Simulation summary

largely disordered AlSc on amorphous HfO2 with 2 O/nm² between them by r2SCAN with HSE06 band edges (remark: a learned potential made the glass; doubtful) -> barrier height Φ_Bp 4.433 eV
largely disordered Cd3Al on amorphous Al2O3 with 4.5 O/nm² between them by r2SCAN with HSE06 band edges (remark: a learned potential made the glass; doubtful) -> barrier height Φ_Bp 3.758 eV
crystalline W3TiN4 on amorphous ZrO2 with 7 O/nm² between them by r2SCAN with HSE06 band edges (remark: a learned potential made the glass; doubtful) -> barrier height Φ_Bp 3.112 eV
Ni3Mn on amorphous HfSiO4 by r2SCAN with HSE06 band edges (remark: a learned potential made the glass; doubtful) -> barrier height Φ_Bp 4.183 eV